Simulation summary

[HSE06] In4P3Sb [Amm2], Sb-site Te, 1 in 4 (remark: doubtful: it includes the strain energy of another functional's geometry): substitutional energy = 0.3 eV
[r2SCAN+D3(BJ)-ATM] monoclinic indium orthotantalate, In-site Ca, 1 in 4: substitutional energy = -0.9 eV
[HSE06] Zr2PtPdAl2 [P-6m2], neutral vacancy on the Pt sublattice, 36-atom cell, from the pure elements (remark: doubtful: it includes the strain energy of another functional's geometry): formation energy E_f = 3.5 eV
[PBEsol] In3Ga2Sb5 (100) surface [I-4m2], 4.5 Å film: IP = 4.8 eV
[r2SCAN] HfTaCN (11-20) surface [P3m1], 4.6 Å film: DOS within ~0.2 eV of EF = 0.694 states/eV per atom
[TPSS] Ga3Al4P6As [R3m], neutral Al-on-Ga antisite (next to 1 As and 3 P), 42-atom cell, from the pure elements (remark: doubtful: it includes the strain energy of another functional's geometry): formation energy E_f = -0.4 eV
[HSE06+D3(BJ)] Zr4S2Se5Te [P3m1], Te-site Sb, 1 in 4: DOS within ~0.4 eV of EF = 0.112 states/eV per atom
[PBEsol] Ba2LuWO6 [Fm-3m], Lu-site Y, 1 in 4: DOS within ~0.4 eV of EF = 0.285 states/eV per atom
[r2SCAN] Pt2Pd8Bi [C2/m], (100) surface, 13.8 Å film: surface formation energy = 2.0 J m⁻²
[PBEsol] PbSnSeTe [R-3m]: calculated ε(lowest unoccupied) − ε(highest occupied) = 0.000 eV
[HSE06] Sr4Ag (010) surface [Fdd2], 7.5 Å film (remark: doubtful: it includes the strain energy of another functional's geometry): surface formation energy = 0.4 J m⁻²
[AM05] GaB4P4Sb [I-4], P-site Si, 1 in 16: calculated widest band gap in the vicinity of the Fermi level = 0.872 eV, calculated ε(lowest unoccupied) − ε(highest occupied) = 0.000 eV